DFT results

| formula | symmetry | system | functional | remark | formation enthalpy [eV] |
|---|---|---|---|---|---|
| Rb2TeO4 | #139 | H_i^{×} defect, 35-atom cell, from the pure elements | MACE-MPA-0 (machine-learned potential) | - | -0.7 |
| Nb5SiAs2 | #15 | As_Si^{×} defect, 32-atom cell, from the pure elements | hybrid DFT (HSE06) | doubtful: it includes the strain energy of another functional's geometry | 0.8 |
| Zr4Sb2AsP | #164 | V_Sb^{×} defect, 32-atom cell, from the pure elements | hybrid DFT (HSE06) | doubtful: it includes the strain energy of another functional's geometry | 3.7 |
| Y3NiIn5 | #157 | V_In^{×} defect (12-fold site), 27-atom cell, from the pure elements | DFT-LDA | doubtful: it includes the strain energy of another functional's geometry | 2.2 |